DFT results

* Sc4Pt3Zn (space group R-3m): DFT (r2SCAN) colour CIELAB (L*) 71, colour CIELAB (a*) 10, colour CIELAB (b*) 24, colour CIELAB (C*) 26
* C5H6ClN3O (space group Pnma): r²SCAN+rVV10 quadrupole coupling size (Cl) 67.9 MHz, highest NQR line (Cl) 34.3 MHz
* NbCo3In2 (space group P4/mmm): DFT (r2SCAN) field gradient Vzz (Nb) 5.77 ×10²¹ V/m², field gradient's asymmetry (Nb) 0.00, quadrupole coupling size (Nb) 44.7 MHz, highest NQR line (Nb) 7.44 MHz, field gradient Vzz (In) -5.82 ×10²¹ V/m², field gradient's asymmetry (In) 0.00
* C13H10N4O (space group P-1): r²SCAN+rVV10 shifted to the HSE06 gap refractive index at 589 nm (at 35° from b) 1.56, refractive index at 589 nm (at 34° from a) 1.96, refractive index at 589 nm (at 22° from c) 2.10
* Y4Pt3Cu (space group Pm): DFT (r2SCAN) (remark: metallic, and in good metals electrons carry most of the heat) bulk over shear modulus 3.06, longitudinal sound speed 3.88 km/s, transverse sound speed 1.85 km/s, mean sound speed 2.08 km/s, Debye temperature 221 K, minimum lattice thermal conductivity 0.54 W/(m K)
* Pd7AuTe2 (space group I4/mmm): DFT (r2SCAN) width of hyperbolic range 0.00 eV, mean interband ε2 from 800 to 2500 nm 36
* CaAuAl3 (space group I4mm): DFT (r2SCAN) reflectance (450 nm) 58 %, reflectance (550 nm) 59 %, reflectance (633 nm) 59 %, reflectance (650 nm) 58 %
* CaCu2F8 (space group I422): DFT (r2SCAN) magnetic moment 0.00 μB per atom
* SrCuSbS3 (space group P21/m): DFT (r2SCAN) mean Bader basin volume (Sr) 18.9 Å³, mean Bader basin volume (Cu) 12.7 Å³, mean Bader basin volume (Sb) 19.6 Å³, mean Bader basin volume (S) 28.4 Å³
* Ba4AsTe2Cl (space group P2/m): DFT (r2SCAN) r2SCAN gap without the coupling 0.88 eV
* Nb2VSb (space group Ama2): DFT (r2SCAN) nearest neighbours (Nb–V) 2.57 Å, nearest neighbours (Nb–Nb) 2.60 Å, nearest neighbours (V–Sb) 2.84 Å
* La2Ge2Bi (space group P4/mbm): r²SCAN+rVV10 field gradient Vzz (La) 10.8 ×10²¹ V/m², field gradient's asymmetry (La) 0.54, quadrupole coupling size (La) 53.8 MHz, highest NQR line (La) 11.2 MHz, field gradient Vzz (Ge) -14.2 ×10²¹ V/m², field gradient's asymmetry (Ge) 0.19
* Rh2In5 (space group C2/m): DFT (r2SCAN) elastic constant (C11) 154 GPa, elastic constant (C12) 78.9 GPa, elastic constant (C13) 52.5 GPa, elastic constant (C22) 125 GPa, elastic constant (C23) 90.1 GPa, elastic constant (C33) 134 GPa
* Nb2VTe4Se2 (space group P3m1): r²SCAN+rVV10 states at the Fermi level 0.38 per eV per atom
* CuSnAsSe3 (space group P2_1/m): DFT (r2SCAN) field gradient Vzz (As) -6.75 ×10²¹ V/m², field gradient's asymmetry (As) 0.09, quadrupole coupling size (As) 50.8 MHz, highest NQR line (As) 25.4 MHz
* TaPd4In (space group C2/m): DFT (r2SCAN) theoretical band gap 0.00 eV